Computed values

## α-cristobalite SiO2(101) with 4.9 single silanols per nm², band of the Si-O stretch of O bonded to Ir and Si (one mode per cell) at the reacting site after the step O-H* + Ir(MeCp)(chd) → O-Ir(chd)* + MeCpH (chd = 1,3-cyclohexadiene), 1.6 nm² cell
rev-vdW-DF2 results
remark: such values missed their lab check in r2SCAN+rVV10; the product may have lower forms
ω_harm: 925 1/cm

## clean Ru(0001) surface, band of the skeletal bend at W bonded to five F and three Ru (mixed with the Ru-F stretch of F bonded to Ru and W; the lower in wavenumber of 2 such; one mode per cell) at the reacting site after the step WF6 → WF5* + F*, A_cell = 1.0 nm²
r²SCAN+rVV10 results
remark: such values missed their lab check in r2SCAN+rVV10; the product may have lower forms
ω_harm: 323 1/cm

## GaAs, As–B defect pair (As_Ga–B_Ga), charge 0, Cs symmetry, local vibrational mode: the 3rd highest of 3
RPBE at r²SCAN's lattice results
harmonic frequency calculated in the 64-atom host supercell with one k-point: 493 1/cm

## GaN, B–O defect pair (B_Ga–O_N), charge +1, Cs symmetry, local vibrational mode: the 2nd highest of 10
HSE06 at r²SCAN's lattice results
harmonic vibrational wavenumber: 930 1/cm

## bare β-Si3N4(0001), band of the umbrella of CH3 bonded to N (mixed with the antisymmetric deformation of CH3 bonded to N; one mode per cell) at the reacting site after the step SiMe3(NMe2) → SiMe3* + NMe2*, 1.5 nm² cell
rev-vdW-DF2 results
remark: such values missed their lab check in r2SCAN+rVV10; the product may have lower forms
ω_harm: 1428 1/cm

## alpha-Al2O3, C–Mg defect pair (C_Al–Mg_Al), charge -1, C1 symmetry, local vibrational mode: the highest of 2, mainly a stretch of O-C
HSE06 at r²SCAN's lattice results
remark: its lab check passed, but had no case like this
harmonic vibrational wavenumber: 1181 1/cm

## clean Mo(110) surface, band of the rock of CH3 bonded to C (the highest in wavenumber of 3 such; one mode per cell) at the reacting site after the step AlMe2(OiPr) → AlMe(OiPr)* + Me*, A_cell = 1.1 nm²
r²SCAN+rVV10 results
remark: such values missed their lab check in r2SCAN+rVV10; the product may have lower forms
ω_harm: 1183 1/cm
harmonic wavenumber after deuteration (H → D): 1011 1/cm